HSE06 gives a slab model of the (010) surface of mercury gallium selenide HgGa2Se2 (~9 Å thick ({11-20} of the parent hexagonal lattice), outermost Se replaced by S) an electron affinity of 3.90 eV.